[DFT-PBEsol] Yb2AgAuIn4 (Amm2, no. 38), uniaxial strain ε = -3% along [010]: theoretical E_gap = 0.00 eV
[DFT (LDA)] C14H24Si2 (C2/m, no. 12), P = 0.5 GPa: theoretical E_gap = 4.57 eV